Simulation summary

Li3SrCuN2 in I41md
functional: r2SCAN meta-GGA
electrons per atom (filled shells, Cu 3d): 9.6
band centre from the valence band top (filled shells, Cu 3d): -2.84 eV
electrons per atom (filled shells, N 2p): 4.8
band centre from the valence band top (filled shells, N 2p): -2.03 eV

Y6RhSb2 in P-62m
functional: r2SCAN+rVV10
electrons per atom (filled shells, Sb 5p): 3.8
band centre from the Fermi level (filled shells, Sb 5p): -3.19 eV

gadolinium scandium oxide in Imma
functional: r2SCAN meta-GGA
electrons per atom (filled shells, O 2p): 4.9
band centre from the valence band top (filled shells, O 2p): -1.95 eV

Sr3PdIn3Ge2 in P-62m
functional: r2SCAN meta-GGA
electrons per atom (filled shells, Ge 4s): 1.5
band centre from the Fermi level (filled shells, Ge 4s): -7.96 eV
electrons per atom (filled shells, Ge 4p): 3.5
band centre from the Fermi level (filled shells, Ge 4p): -1.70 eV